{"formula": "InGaZnO₄ (amorphous, quench rate = 270 K/ps)", "case": "metal with the most spin at an O vacancy holding one H (charge 0; with one electron trapped on metals)", "xc": "HSE06 on r2SCAN geometries", "remark": "not checked against measurements; a learned potential made the glass; this method's Ga and In couplings were 30 to 70% too small in two measured radicals; the isotropic part lacks core polarization; such forms are almost never the stable ones; some sites may ionize in a larger cell; some sites aren't minima in HSE06", "isotropic ¹¹⁵In hyperfine coupling (mean over 8 sites where that is In) [MHz]": 5477, "minimum isotropic ¹¹⁵In hyperfine coupling constant among 8 sites where that atom is In [MHz]": 3361, "A_iso(¹¹⁵In) (max. of 8 sites where that metal is In) [MHz]": 7475, "scatter (1σ) of the isotropic ¹¹⁵In hyperfine coupling (over 8 sites where that is In) [MHz]": 1355, "isotropic ¹¹⁵In hyperfine coupling (mean over the 3 sites where it's bonded to 3 O) [MHz]": 5350, "isotropic ¹¹⁵In hyperfine coupling (mean over the 3 sites where it's bonded to 4 O) [MHz]": 6670}